{"formula": "bare, unpassivated NiSi(010) (space group No. 62, Pnma setting, b shortest)", "case": "surface Si atom (bonded to 4 Ni and Si, and to O of the adsorbate; 0.1 Å above the adsorbate-free surface's top heavy atom) beside reacted N2O (split into N2 (on Ni) and O (on Si)), coverage 0.89 per nm²", "xc": "RPBE ΔSCF on r2SCAN+rVV10 geometries", "remark": "its lab check passed, but had no case like this; the thin slab distorts; the surface is metastable, as it has a lower form; other products may be lower", "Si 2p3/2 XPS peak position on a Fermi-referenced binding-energy scale calibrated with one measured line [eV]": 99.94, "silicon 2p3/2 core-electron binding energy shift (ΔCEBE) from the same level in the substrate [eV]": 0.27}
{"formula": "Al adatom on Al/Mo-terminated A15 Mo3Al(211)", "case": "ideal cut, lowest-energy termination", "xc": "RPBE", "remark": "not checked against measurements; this ideal face wouldn't be stable in equilibrium", "effective formation energy with chemical potentials set by the stoichiometric bulk crystal at 300 °C [eV]": -0.32}
{"formula": "aminated monoclinic HfO2(001) (3.8 bridging NH2/nm², 3.8 bridging OH/nm²) after adsorption of 1.9 HF/nm²", "case": "1.05 nm² cell", "xc": "r2SCAN+rVV10", "remark": "a rebuilt layer, which a real surface needn't reach; from a provisional projection; the starting surface has a lower form", "⟨ICOHP⟩ of F–Hf bonds, added F bound to 2 Hf [eV]": -3.70, "ICOBI_avg (F–Hf) for added F with 2 F–Hf bonds": 0.37}
{"formula": "the gas-phase dissociative ionization e⁻ + Mo(allyl)(CO) → Mo(CO)⁺ + allyl + 2 e⁻", "xc": "r2SCAN-D4//ωB97X-D3(BJ)", "remark": "not checked against measurements; a ground state's spin is unsure", "minimum energy thermochemically required for the reaction at 0 K [eV]": 9.42}
{"formula": "amorphous In-Ga-Zn oxide (In:Ga:Zn = 2:1:1)", "case": "O atom (bonded to 2 In and 2 Zn at 2.09 to 2.28 Å), defect-free, quenched sample 5", "xc": "HSE06 on r2SCAN geometries", "remark": "such values missed their lab check; a learned potential made the glass", "¹⁷O C_Q [MHz]": -4.57}
{"formula": "germanium (Ge)", "case": "Cr_Ge center, in its lowest form at each charge", "xc": "HSE06", "remark": "a doubtful electronic state; a charge isn't stable at this strain", "formation enthalpy change ΔHf of the defect (q = -2, EF = E_VBM) at +1.5% hydrostatic volumetric strain [meV]": -56, "ΔEf at -2% biaxial strain in the (001) plane, lowest-energy defect orientation, q = -2, EF = E_VBM [meV]": -213, "ΔEf at +2% biaxial strain in the (001) plane, lowest-energy defect orientation, q = -2, EF = E_VBM [meV]": -612, "E_form(ε = -1%) − E_form(ε = 0), uniaxial σ ∥ [110], q = -2, EF = EV, lowest-energy orientation [meV]": -148, "E_form(ε = +1%) − E_form(ε = 0), uniaxial σ ∥ [110], q = -2, EF = EV, lowest-energy orientation [meV]": -150}
{"formula": "3C-SiC", "sg": "F-43m", "case": "Pd on Si's site, charge +2, no free-carrier scattering, 1e20 defects/cm³", "xc": "PBEsol (partly with r2SCAN force constants) + T-matrix and Boltzmann transport", "remark": "the same calculation in r2SCAN missed its lab check on dopants that give free carriers; from a small supercell, whose images affect the defect strongly", "average phonon-defect scattering rate at 2 THz due to the mass difference only [ns⁻¹]": 0.75, "average phonon-defect scattering rate at 3 THz due to the mass difference only [ns⁻¹]": 6.0, "average phonon-defect scattering rate at 4 THz due to the mass difference only [ns⁻¹]": 42, "average phonon-defect scattering rate at 6 THz due to the mass difference only [ns⁻¹]": 280, "average phonon-defect scattering rate at 8 THz due to the mass difference only [ns⁻¹]": 78, "average phonon-defect scattering rate at 12 THz due to the mass difference only [ns⁻¹]": 60}
{"formula": "reaction in which H2F3⁻ cleaves the B–O bond of the borosilicate glass model fragment B(OH)2-OSi(OH)3 in an aqueous medium", "case": "3 further explicit waters, etchant at 1 mol/L, associative path", "xc": "ωB97M-V/C-PCM//B3LYP-D4", "remark": "this method missed its lab check", "Gibbs free energy barrier at 25 °C (largest rise from the reactants or any preceding minimum) [kJ mol⁻¹]": 41.0, "log₁₀(k_TST/s⁻¹) per bond (25 °C, [etchant] = 1 M)": 5.6}
{"formula": "gas-phase insertion TiCpCl3 + SiCl2 → Ti(SiCl3)CpCl2", "xc": "PW6B95-D3(BJ)//ωB97X-D3(BJ)", "remark": "the same calculation in ωB97M-V missed its lab check on transition metals' reaction enthalpies", "ΔH_rxn at 298 K [kJ mol⁻¹]": -118.1}
{"formula": "F_i defect in amorphous In-Ga oxide, cation ratio In:Ga = 1:5", "case": "charge -1, as a fluoride ion, with F bonded to Ga at 1.96 Å, In at 2.23 Å", "xc": "r2SCAN", "remark": "a learned potential made the glass", "highest harmonic vibrational frequency of the defect atoms (host fixed) [1/cm]": 396, "Bader charge on that F atom [e]": -0.81}
{"formula": "beta-silicon nitride", "case": "Ag_Si center, net spin 4 μB at charge +1 and 3 μB at charge 0", "xc": "r2SCAN", "remark": "the spin is unsure; one charge would lose its carrier to a band; from an extrapolated curve; such values missed their lab check", "Franck–Condon shift dFC in charge state +1, from the geometry of charge state 0 [eV]": 0.28, "mean number of phonons emitted (Huang–Rhys factor) on relaxing in charge state +1 from the charge 0 geometry": 4.8}
{"formula": "bare Mo(110)", "case": "C atom (in C2H6Al; bonded to 3 H and Al) of the adsorbed product of the step AlMe3 → AlMe2* + Me*, coverage 0.89 per nm²", "xc": "r2SCAN+rVV10", "remark": "the product may have lower forms", "internuclear distance of the carbon-hydrogen bond [Å]": 1.09, "internuclear distance of the carbon-aluminum bond [Å]": 1.96, "height relative to the topmost heavy atom of the surface before adsorption [Å]": 3.9}
{"formula": "Ti(CH3)Cl adsorbed on N/Ti-terminated TiN(100)", "xc": "rev-vdW-DF2", "remark": "this method missed its lab check", "formation energy referenced to solid Ti and gas-phase CH4, HCl and H2 [eV]": -1.43}
{"formula": "the gas-phase ion-pair formation e⁻ + 2-C4F6 → CF3CCCF2⁺ + F⁻ + e⁻", "case": "parent molecule: hexafluoro-2-butyne", "xc": "B2GP-PLYP-D3(BJ)//ωB97X-D3(BJ)", "remark": "not checked against measurements", "minimum energy thermochemically required for the reaction at 0 K [eV]": 10.07}
{"formula": "N(CH3)2 on Si-terminated NiSi2(111)", "xc": "rev-vdW-DF2", "remark": "this method missed its lab check", "ΔE_form with CH4, NH3 and H2 gases as the energy reference [eV]": 0.87}
{"formula": "the reaction CH2CHCHCH2* → CH2CHCCH2* + H* on Ir(111)", "xc": "harmonic transition-state theory on rev-vdW-DF2", "remark": "this method missed its lab check on barriers", "log10 of the forward rate constant in s⁻¹ at 200 °C": 11.4, "log10 of the forward rate constant in s⁻¹ at 300 °C": 11.7, "log10 of the forward rate constant in s⁻¹ at 400 °C": 11.9, "log10 of the reverse rate constant in s⁻¹ at 300 °C, per site at unit coverages": 7.5, "log10 γ at 300 °C, γ = reaction probability per gas-surface collision": 0.0}
{"formula": "gas-phase EI fragmentation PtI3 + e⁻ → [PtI2]⁺ + I + 2e⁻", "xc": "B2GP-PLYP-D3(BJ)//ωB97X-D3(BJ)", "remark": "not checked against measurements; includes a large, rough spin-orbit shift", "minimum energy thermochemically required for the reaction at 0 K [eV]": 10.69}
{"formula": "RhGa3", "sg": "No. 63", "case": "r2SCAN structure, axes a < c < b", "xc": "r2SCAN + Boltzmann transport with a constant mean free path", "remark": "this method missed its lab check", "effective carrier density derived from the magnitude of the averaged Hall coefficient at 295 K [×10²² cm⁻³]": 2.73, "Hall mobility per nanometre of carrier mean free path (T = 295 K) [cm² V⁻¹ s⁻¹]": 1.43}
{"formula": "gas-phase reaction SiH3(SiMe3) → SiH2 + SiHMe3", "xc": "CCSD(T)//PBE0-D3(BJ)", "enthalpy of reaction at 298 K [kJ mol⁻¹]": 219.1}
{"formula": "Hf–O bond cleavage by HF in the hafnium silicate cluster model HfF3-OSi(OH)3 in aqueous solution", "case": "3 further explicit waters, etchant at 1 mol/L, a path on which the metal first binds the new group", "xc": "LC-ωPBE-D3(BJ)/SMD//B3LYP-D4", "remark": "this method missed its lab check; includes the metal's uptake of water; the metal may hold too few waters; forms with a further bridge, which can be much lower, were left out", "G(product complex) − G(separated reactants) at 25 °C [kJ mol⁻¹]": -95.3}
{"formula": "one added water molecule (whole or as two hydroxyls) in amorphous In-Ga-Zn oxide (In:Ga:Zn = 3:1:1)", "case": "at a site beside a void where it rests at charge 0 as a whole molecule, with O bonded to In at 2.33 Å, In at 2.59 Å", "xc": "HISS", "remark": "a learned potential made the glass; not checked against measurements, and a related check on crystals missed; one site in one model", "energy of the dissociated state (two OH groups) relative to the molecular state [eV]": -0.06}
{"formula": "the gas-phase dissociative electron attachment e⁻ + MoCl(NH2) → Mo(NH2)⁻ + Cl", "xc": "B2GP-PLYP-D3(BJ)//ωB97X-D3(BJ)", "remark": "not checked against measurements", "minimum energy thermochemically required for the reaction at 0 K [eV]": 3.98}
{"formula": "diamond cubic Si", "sg": "Fd-3m", "case": "Cd on Si's site, charge +1, spin 3/2, about Td symmetry, nucleus: Si with 3 Si at 2.33 Å and 1 Cd at 2.58 Å, 2.58 Å from the atom with the most spin, mean of 4 alike", "xc": "DD-PBE0 on HSE06 geometries", "remark": "the isotropic part lacks core polarization", "isotropic part of the ²⁹Si hyperfine tensor [MHz]": -14.3, "anisotropic ²⁹Si hyperfine constant b (A∥ = a + 2b) [MHz]": -10.4}
{"formula": "perovskite SrTiO3 with 1 Zr for Ti in 4 formula units", "case": "(111) film at +2% biaxial strain, space group P1", "xc": "r2SCAN+rVV10", "remark": "not checked against measurements; for one orientation of the dopants", "average distance from Sr to its bonded neighbors [Å]": 2.758, "shortest Sr bond length [Å]": 2.560, "Sr effective coordination number": 10.5, "greatest distance of any Sr atom from its ideal site [Å]": 0.14, "average distance from Zr to its bonded neighbors [Å]": 2.085, "shortest Zr bond length [Å]": 2.068}
{"formula": "aluminum nitride (AlN)", "case": "Fe_i center, charge +2, no free-carrier scattering, 1e20 defects/cm³, averaged over directions", "xc": "r2SCAN + T-matrix and Boltzmann transport", "remark": "this method missed its lab check on dopants that give free carriers; the defect's scattering is probably a little low", "κL (300 K, boundary MFP 20 nm) [W m-1 K-1]": 27.8, "κL (300 K, boundary MFP 100 nm) [W m-1 K-1]": 58.6, "κL (300 K, boundary MFP 1000 nm) [W m-1 K-1]": 105}
{"formula": "gaseous NiI", "case": "name: nickel monoiodide", "xc": "ωB97M-V//ωB97X-D3(BJ)", "remark": "a ground state's spin is unsure", "energy of the relaxed cation relative to the cation at the neutral geometry [eV]": 0.00, "ΔE for anion relaxation from the neutral equilibrium structure [eV]": -0.09}
{"formula": "ScAl7N8", "sg": "No. 8", "case": "As_i center, an ordered alloy", "xc": "HSE06", "remark": "a lower state may be missing; the guest may have taken a host atom's site; the host's gap may be too narrow; this method missed its lab check", "E(−/3−) - E_VBM [eV]": 4.73, "E_CBM - E(−/3−) [eV]": 0.65}
{"formula": "gaseous WOCl4(AsH3)", "case": "name: (arsine)tetrachlorooxotungsten", "xc": "ωB97X-D3(BJ)", "ZPE correction [eV]": 0.924}
{"formula": "aluminum arsenide (AlAs)", "case": "In_Al center", "xc": "r2SCAN", "Bader charge of the In atom in charge state 0 [e]": 0.84}
{"formula": "Σ31 (51-60)[0001] symmetric tilt grain boundary in hcp Ru", "xc": "r2SCAN + Landauer transport", "remark": "this method missed its lab check; a lower structure may exist; may not be converged", "specific resistance [fΩ m²]": 0.682, "average electron reflection coefficient [%]": 49.5, "area-normalised Landauer conductance, G/A [×10¹⁵ S/m²]": 0.7267}
{"formula": "reaction of H3PO4 with Si(OH)2F–OSiH3 (model compound for SiO2) that cleaves the Si–O linkage in aqueous solution", "case": "3 further explicit waters, etchant at 1 mol/L, associative path", "xc": "ωB97M-V/SMD//B3LYP-D4", "remark": "this method missed its lab check; the change with temperature is unreliable", "Gibbs free energy barrier at 80 °C (largest rise from the reactants or any preceding minimum) [kJ mol⁻¹]": 82.3, "log₁₀(k_TST/s⁻¹) per bond (80 °C, [etchant] = 1 M)": 0.7, "Gibbs free energy barrier at 160 °C (largest rise from the reactants or any preceding minimum) [kJ mol⁻¹]": 99.8, "log₁₀(k_TST/s⁻¹) per bond (160 °C, [etchant] = 1 M)": 0.9}
{"formula": "OH-terminated amorphous InGaZnO4 (6.9 OH nm⁻²)", "case": "Si atom (in Cl5Si2; bonded to 3 Cl and Si) of the adsorbed product of the step O-H* + Si2Cl6 → O-Si(SiCl3)Cl2* + HCl (SiCl3 = trichlorosilyl), coverage 0.86 per nm²", "xc": "r2SCAN+rVV10", "remark": "one small patch, and a learned potential made the glass; the surface is metastable, as it has a lower form; the product may have lower forms", "min. Si-Cl bond distance [Å]": 2.04, "maximum Si–Cl bond length [Å]": 2.05, "length of the Si–Si bond [Å]": 2.35, "height relative to the topmost heavy atom of the surface before adsorption [Å]": 2.1}